[rev-vdW-DF2] Al(N(CH3)2)Cp adsorbed on Al-terminated Ni2Al3(10-11): d(Al–C) in the adsorbate = 2.00 Å